formula & symmetry & case & method & remark & scandium-45 isotropic hyperfine constant [MHz] & axial ⁴⁵Sc HFC parameter b (A_∥ = A_iso + 2b) [MHz] \\
\hline
4H-SiC & P63mc & Sc on Si's site, 4H polytype, charge 0, spin 1/2, on the quasi-cubic site of Si, about Cs symmetry, nucleus: Sc with 4 C at 2.10 to 2.16 Å, part of the defect, 2.16 Å from the atom with the most spin & PBEsol on HSE06 geometries & transition-metal guests' couplings missed their lab check & -13.6 & 22.4 \\